Calculated properties

Crystal, Symmetry, Case, Functional, Remark, Result
an O vacancy near the interface of amorphous HfO2 on amorphous InGa3Zn2O8, -, "6.3 Å into the amorphous InGa3Zn2O8 from interface 1, at a site bonded to 2 Ga + 1 In", HSE06 hybrid DFT, one site in one model; the glass itself may hold the carrier; a nearby site is lower; a lower state of another sort isn't counted; a lower structure may be missing; this method missed its lab check, "ε(+2/0) − E_VBM, a-InGa3Zn2O8 2.04 eV; E_C − E_t (+2/0, a-InGa3Zn2O8) 0.82 eV; ε(+2/0) − E_VBM, a-HfO2 1.67 eV; E_C − E_t (+2/0, a-HfO2) 3.88 eV"
InGaZnO4 in the amorphous state, -, "Ga atom (bonded to 5 O; 2.10 Å from the defect) at an O vacancy (charge +2; the missing O was bonded to 3 In and 1 Ga; nearest metals Ga at 2.1 Å, In at 2.3 Å, In at 2.4 Å, In at 2.5 Å and Zn at 3.1 Å)", r2SCAN meta-GGA, such values missed their lab check; a learned potential made the glass; includes a lasting rearrangement of the glass, nuclear quadrupole coupling constant C_Q of ⁷¹Ga 22.9 MHz; EFG asymmetry parameter η 0.31
gas-phase DEA reaction e⁻ + C2F4 → CF2⁻ + CF2, -, parent molecule: tetrafluoroethylene, PBE0-D3(BJ)//ωB97X-D3(BJ), not checked against measurements, thermochemical threshold at 0 K 2.96 eV
amorphous SiO2 with 4.1 OH per 100 Å² of surface, -, "reaction O-[C5H15N2Si]* + MoCl5 → O-MoCl4* + [C5H15N2Si]Cl at a full inhibitor layer of tris(dimethylamino)(methyl)silane (bound by SiMe(NMe2)3 + H* → SiC5H15N2* + C2H7N; 1.4 per nm²), less one molecule per cell,, lateral cell area 1.45 nm², under 10 Pa of gas", transition-state theory on HSE06-D3(BJ)//r2SCAN+rVV10, not checked against measurements; one patch of a glass that a learned potential made; the slab has a lower form; with estimated vibrations, "log10 of the first-order rate constant for reaction of the adsorbed species, in s⁻¹, at 400 °C -11.1"
a-Si3N4 slab terminated by NH2 (4.3 nm⁻²) and NH (4.3 nm⁻²), -, "reaction N-H* + Ru(tmm)(CO)3 → N-Ru(CO)3(tmm·H)* (Ru(tmm)(CO)3 = tricarbonyl(trimethylenemethane)ruthenium) at a full inhibitor layer of dichlorodimethylsilane (bound by SiMe2Cl2 + H* → SiC2H6Cl* + HCl; 2.6 per nm²), less one molecule per cell,, lateral cell area 1.16 nm², under 10 Pa of gas", transition-state theory on r2SCAN+rVV10, "not checked against measurements; from a constrained structure, not a true saddle; its edge-sharing tetrahedra may be unusually reactive; one patch of a glass that a learned potential made; the product can fall back, so it assumes a further step that takes 1 s; the slab has a lower form; the true top may be higher; with estimated vibrations", "log10(net TOF / s⁻¹) at 150 °C, without competing reactions -13.9; log10(net TOF / s⁻¹) at 250 °C, without competing reactions -13.9; log10(net TOF / s⁻¹) at 350 °C, without competing reactions -13.8"
"CO2 adsorbed on H-terminated Si(111), with one H on each top Si atom", -, associative (non-dissociative) adsorption at 0.87 nm⁻², ωB97M-V//r2SCAN+rVV10, not checked against measurements, adsorption energy (negative if bound) -0.15 eV
V_O with added H near the a-Al2O3/a-InGa3Zn2O8 interface, -, "z = 1.2 Å into amorphous Al2O3, with z = 0 at interface 1", HSE06 hybrid DFT, one site in one model; a nearby site is lower; a lower state of another sort isn't counted; includes a wider rearrangement of the stack; a lower structure may be missing; the passivant doesn't stay bonded at the defect; its depth differs with its charge; not checked against measurements, "E_b(H) at E_F = E_V of a-InGa3Zn2O8 (vs. free H atom, E_b > 0 means bound) 5.55 eV; binding energy with respect to atomic H (positive = exothermic binding) at E_F = E_V + E_g/2 of amorphous InGa3Zn2O8 4.11 eV"
amorphous TiO2 with 4.1 OH per 100 Å² of surface, -, "reaction Hf(NMe2)4 → Hf(NMe2)3* + NMe2* (Hf(NMe2)4 = tetrakis(dimethylamido)hafnium), lateral cell area 1.46 nm², under 10 Pa of gas", transition-state theory on r2SCAN+rVV10, this method missed its lab check on sticking probabilities; one patch of a glass that a learned potential made; with estimated vibrations, "log10 of the attempt frequency for reaction from the adsorbed state in s⁻¹ at 250 °C 14.7; log10 of the first-order rate constant for reaction of the adsorbed species, in s⁻¹, at 250 °C 5.0"
CCCH2CH2CH(O)CH ring adsorbed on Ru(0001), -, -, r2SCAN+rVV10//rev-vdW-DF2, the same calculation in rev-vdW-DF2 missed its lab check, "formation energy relative to H2O(g), CH4(g) and H2(g) 5.95 eV"
4H-SiC, P63mc, "Zn on Si's site, 4H polytype, charge 0, spin 1, on the hexagonal site of Si, about Cs symmetry, nucleus: Si with 4 C at 1.87 to 1.90 Å, 3.71 Å from the atom with the most spin, mean of 2 alike", DD-PBE0 on HSE06 geometries, "rough, as it's sensitive to the k-mesh; the isotropic part lacks core polarization", A_iso(²⁹Si) 10.9 MHz; b(²⁹Si) (A∥ = a + 2b) -1.15 MHz
an isolated pair of neutral He and Ir atoms, -, "lowest electronic state found, relative to the separate atoms", scalar-relativistic Hartree-Fock, not checked against measurements, potential energy of interaction with the atoms 0.35 Å apart 696.3 eV; potential energy of interaction with the atoms 0.4 Å apart 491.7 eV; potential energy of interaction with the atoms 0.45 Å apart 353.3 eV; potential energy of interaction with the atoms 0.5 Å apart 257.7 eV
Rh(MeCp) adsorbed on Rh(211), -, -, r2SCAN+rVV10//rev-vdW-DF2, the same calculation in rev-vdW-DF2 missed its lab check; the slab's lower magnetic state isn't used, formation energy E_f with respect to solid rhodium and gaseous CH4 and H2 4.65 eV
Al monomer on Au(111), -, -, r2SCAN+rVV10, this method missed its lab check on barriers, lowest-barrier direction's hop activation energy 0.086 eV; surface exchange barrier 0.198 eV
SiH3* adlayer on Mo–Si-terminated tetragonal MoSi2(110), -, slab area 1.25 × 10⁻¹⁴ cm² per cell, RPBE//rev-vdW-DF2, not checked against measurements, "mean formation energy per adsorbate at 0.8 per nm², against SiH4(g) and H2(g) -0.51 eV; mean formation energy per adsorbate at 2.4 per nm², against SiH4(g) and H2(g) -0.50 eV; mean formation energy per adsorbate at 3.2 per nm², against SiH4(g) and H2(g) -0.49 eV; mean formation energy per adsorbate at 4.0 per nm², against SiH4(g) and H2(g) -0.49 eV; mean formation energy per adsorbate at 4.8 per nm², against SiH4(g) and H2(g) -0.41 eV; mean formation energy per adsorbate at 5.6 per nm², against SiH4(g) and H2(g) -0.36 eV"
"loss of one O atom from adsorbed MoOCl3 to the Mo(110) surface, leaving MoCl3* and O*", -, -, RPBE//rev-vdW-DF2, it probably has a faster way to split; further bonds break past the saddle, activation barrier relative to the adsorbed reactant 0.46 eV; transition-state energy referenced to the vapor-phase reactant -2.72 eV
reaction Hdmap* → dmap* + H* on Cu(111), -, "Hdmap: 1-dimethylamino-2-propanol, dmap: 1-dimethylamino-2-propoxide", harmonic transition-state theory on optB88-vdW//rev-vdW-DF2, the same calculation in rev-vdW-DF2 missed its lab check on barriers, "lg(k_fwd/s⁻¹) at 200 °C 3.2; lg(k_fwd/s⁻¹) at 300 °C 4.8; lg(k_fwd/s⁻¹) at 400 °C 5.9; log10(k_rev/s⁻¹) at 300 °C, per site at unit coverages 2.9; reactive sticking coefficient at 300 °C (log10) -4.8"